Computed values

HISS predicts that O vacancy in the vicinity of the a-InGaZnO4/a-SiO2 interface (at a depth of 0.8 Å in amorphous InGaZnO4 from interface 1) (remark: one site in one model; one charge is only metastable; includes a wider rearrangement of the stack; an unsure charge correction; a lower structure may be missing; the same calculation in HSE06 missed its lab check) has a trap energy E_T − E_V for the +2/+1 transition, with respect to the a-InGaZnO4 valence band of 4.57 eV. HISS gives a near-interface O vacancy with 2 N substituted for 2 O beside it, for amorphous Al2O3 on amorphous InGaZnO4 (at a depth of 5.1 Å in amorphous Al2O3 from interface 1) (remark: one site in one model; the defect moves or rebonds away from this site; includes a wider rearrangement of the stack; an unsure charge correction; the same calculation in HSE06 missed its lab check) a trap energy E_T − E_V for the +5/+3 transition, with respect to the a-InGaZnO4 valence band of 2.08 eV.